First-principles data

[DFT (PBEsol)] V2CrFe in P4/mmm, (110) surface, 6.0 Å film (remark: doubtful): electronic density of states near the Fermi level (within about 0.2 eV) = 1.345 states/eV per atom
[HSE06@PBE] Si2GeN4 in P21/m, (010) slab, 7.5 Å film: CBM depth below vacuum = 4.54 eV
[DFT (PBEsol)] C, Si substituting for C in a sheet, 1 in 32 (remark: doubtful): CBM depth below vacuum = 4.40 eV
[CHGNet 0.3.0 (machine-learned potential)] hafnium nitride in P63/mmc, (10-10) slab, 8.1 Å film: surface energy per unit area = 1.03 J m⁻²